compound, system, functional, remark, result
CH3CHCHC adsorbed on Ru/Si-terminated CsCl-type RuSi(110), -, rev-vdW-DF2, -, "Bader charge on the adsorbate (net) -1.03 e; ΔWF on adsorption, 0.97 nm² per adsorbate -0.64 eV; highest harmonic vibrational frequency of the adsorbate 3028 cm^-1"
atomic Cl adsorbed on Al/Ni-terminated NiAl(110) precovered with 10.7 O per nm², 0.94 nm² cell, rev-vdW-DF2, the surface itself rearranges, Bader charge on the adsorbate (net) -0.63 e; adsorbate-induced work function change 0.06 eV; highest harmonic vibrational frequency of the adsorbate 210 cm^-1
"HCl adsorbed on hydroxylated hexagonal La2O3(0001), with 10.0 OH per nm²", "coverage 0.83 per nm², intact", r2SCAN+rVV10, "one of several forms of this termination; the surface is metastable, as it has a lower form; at best metastable, as a reacted form is lower in r2SCAN+rVV10", "Bader charge on the adsorbate (net, positive for electron loss) -0.01 e; ΔE_vac on adsorption -0.21 eV"
"OH adsorbed on Si0.5Ge0.5(100)-(2×1), with one H on each dimer atom", "coverage 0.82 per nm², intact", r2SCAN+rVV10, one random arrangement of the alloy; a bond of the surface opens, "Bader charge on the adsorbate (net, positive for electron loss) -0.85 e; ΔE_vac on adsorption 0.18 eV; absolute value of the Hirshfeld magnetic moment on the adsorbate 0.00 Bohr magnetons"
Co(CH3N(CH2)CH2CH2N(CH3)CH3) adsorbed on Al/Co-terminated CoAl(110), -, rev-vdW-DF2, -, "Bader charge on the adsorbate (net) -0.44 e; ΔWF on adsorption, 0.91 nm² per adsorbate -2.18 eV; highest harmonic vibrational frequency of the adsorbate 3032 cm^-1"
adsorbed SiH2Cl2 on rutile TiO2(110) after fluorination to 5.2 terminal plus 5.2 bridging F per nm², "adsorbed without dissociation, 0.87/nm²", r2SCAN+rVV10, "the surface is metastable, as it has a lower form; at best metastable, as a reacted form is lower in r2SCAN+rVV10", "Bader charge on the adsorbate (net, positive for electron loss) 0.04 e; ΔE_vac on adsorption -0.17 eV"
cyclo[CH(SiH2)CHCHCHCH]* on Co/Si-terminated CoSi(100), -, rev-vdW-DF2, -, "Bader charge on the adsorbate (net) -0.59 e; ΔWF on adsorption, 1.17 nm² per adsorbate -0.54 eV; highest harmonic vibrational frequency of the adsorbate 3097 cm^-1"
P adatom on Al/Sc-terminated Al3Sc(111), -, rev-vdW-DF2, -, "Bader charge on the adsorbate (net) -1.88 e; ΔWF on adsorption, 1.16 nm² per adsorbate -0.05 eV; highest harmonic vibrational frequency of the adsorbate 244 cm^-1"
NH2N adsorbed on the Ir(211) surface, -, rev-vdW-DF2, -, "Bader charge on the adsorbate (net) -0.22 e; ΔWF on adsorption, 1.09 nm² per adsorbate -0.76 eV; highest harmonic vibrational frequency of the adsorbate 3494 cm^-1"
"RuCpEt(CO)2 adsorbed on dried amorphous SiO2, with strained, exposed Si and 1.4 free OH per nm²", "coverage 0.69 per nm², intact", r2SCAN+rVV10, "one small patch, and a learned potential made the glass; the surface is metastable, as it has a lower form", "Bader charge on the adsorbate (net, positive for electron loss) 0.05 e; ΔE_vac on adsorption -0.16 eV"
"HfCl4 adsorbed on Mo(110), with half a layer of O in threefold hollows (2×1)", "coverage 0.89 per nm², intact", r2SCAN+rVV10, "at best metastable, as a reacted form is lower in r2SCAN+rVV10", "Bader charge on the adsorbate (net, positive for electron loss) 0.05 e; work function shift upon adsorption 0.49 eV"
Ta(HF)NF_ad on N-term. ε-TaN(10-11), -, rev-vdW-DF2, -, "Bader charge on the adsorbate (net) -0.01 e; ΔWF on adsorption, 1.12 nm² per adsorbate 0.52 eV; highest harmonic vibrational frequency of the adsorbate 2208 cm^-1"
SiH2Cl2 adsorbed on bare InP(110), "coverage 0.68 per nm², intact", r2SCAN+rVV10, "at best metastable, as a reacted form is lower in r2SCAN+rVV10", "Bader charge on the adsorbate (net, positive for electron loss) -0.15 e; ΔE_vac on adsorption 0.11 eV"
Al(C2H5)3 adsorbed on Al-terminated RuAl(100) precovered with 2.5 acac per nm², "1.61 nm² cell, acac: acetylacetonate", rev-vdW-DF2, -, Bader charge on the adsorbate (net) -0.35 e; adsorbate-induced work function change -0.05 eV; highest harmonic vibrational frequency of the adsorbate 3024 cm^-1
SiH4 adsorbed on a free sheet of graphene, "coverage 0.77 per nm², intact", r2SCAN+rVV10, -, "Bader charge on the adsorbate (net, positive for electron loss) 0.00 e; work function shift upon adsorption 0.04 eV"
"COOH adsorption on Si-terminated MnP-type RhSi(011), axes ordered b < a < c", -, rev-vdW-DF2, -, "Bader charge on the adsorbate (net) -0.56 e; ΔWF on adsorption, 1.58 nm² per adsorbate 0.04 eV; highest harmonic vibrational frequency of the adsorbate 3509 cm^-1"
H2O2 adsorbed on the hydroxylated (110) surface of rutile SnO2 carrying 4.7 terminal and 4.7 bridging OH per nm², "adsorbed without dissociation, 0.78/nm²", r2SCAN+rVV10, -, "Bader charge on the adsorbate (net, positive for electron loss) -0.02 e; ΔE_vac on adsorption 0.49 eV"
SiMe3(NMe2) adsorbed on bare GaN(10-10), "adsorbed without dissociation, 1.01/nm²", r2SCAN+rVV10, "at best metastable, as a reacted form is lower in r2SCAN+rVV10", "Bader charge on the adsorbate (net, positive for electron loss) 0.08 e; ΔE_vac on adsorption -1.11 eV"
"RuCp2 adsorbed on W(110), with half a layer of O in threefold hollows (2×1)", "coverage 0.88 per nm², intact", r2SCAN+rVV10, -, "Bader charge on the adsorbate (net, positive for electron loss) 0.08 e; work function shift upon adsorption -0.68 eV"
SiF4 on clean monoclinic ZrO2(-111), "adsorbed without dissociation, 0.75/nm²", r2SCAN+rVV10, "at best metastable, as a reacted form is lower in r2SCAN+rVV10", "Bader charge on the adsorbate (net, positive for electron loss) -0.04 e; ΔE_vac on adsorption 0.67 eV"
ZrCl4 on fluorinated β-Ga2O3(010) (2.9 terminal F and 8.7 bridging F per nm²), "adsorbed without dissociation, 0.73/nm²", r2SCAN+rVV10, "the surface is metastable, as it has a lower form; a bond of the surface opens", "Bader charge on the adsorbate (net, positive for electron loss) 0.37 e; ΔE_vac on adsorption 0.10 eV"
SiH3 on O-precovered Ru(0001) (7.9 O/nm²), supercell area of 1.02 nm², rev-vdW-DF2, -, Bader charge on the adsorbate (net) 0.34 e; adsorbate-induced work function change -0.37 eV; highest harmonic vibrational frequency of the adsorbate 2174 cm^-1
surface ring cyclo[CCHCHCHCH] on Si-terminated IrSi(011) (in the setting with b < a < c), -, rev-vdW-DF2, -, "Bader charge on the adsorbate (net) -1.05 e; ΔWF on adsorption, 1.57 nm² per adsorbate -0.37 eV; highest harmonic vibrational frequency of the adsorbate 3127 cm^-1"
CHC(C)OH adsorbed on the Rh(211) surface, -, rev-vdW-DF2, -, "Bader charge on the adsorbate (net) -0.41 e; ΔWF on adsorption, 1.07 nm² per adsorbate -0.15 eV; highest harmonic vibrational frequency of the adsorbate 3416 cm^-1"